DFT results

intermetallic Ca$_{2}$ZrRh$_{3}$ [Cmmm, #65] | r2SCAN | ħω_p (intraband, unscreened) 4.99 eV | minimum unscreened plasma energy over polarizations 4.87 eV | ħω of the lowest plasmon 11.06 eV | Q$_{LSP}$ (−ε′/ε″) at 633 nm 0.40 | percentage of solar radiation absorbed by an opaque slab 40 % | visible transmittance T$_{vis}$ at a film thickness of 10 nm 38 %
Cs2PbBr2F2 [I4/mmm] | r2SCAN+rVV10 | splitting of the top two valence bands 0.80 eV